First-principles data

Formula & Space group & Case & Theory & Theoretical gap between filled and empty levels [eV] \\
\hline
Ge4Si & Imma & neutral Si vacancy, 30-atom cell & DFT (PBE) & 0.000 \\